With r²SCAN, we obtain for an O atom (bonded to 2 In, 1 Ga and 1 Zn; 3.89 Å from the defect) at an O vacancy (charge 0; the missing O was bonded to 1 In and 3 Zn; nearest metals In at 1.6 Å, Zn at 1.8 Å, Zn at 2.2 Å, Zn at 2.6 Å and In at 3.2 Å) in am-InGaZnO₄ (remark: such values missed their lab check; a learned potential made the glass) a ¹⁷O quadrupole coupling C_Q (eQV_zz/h) of 1.64 MHz and a quadrupole asymmetry parameter η of 0.53.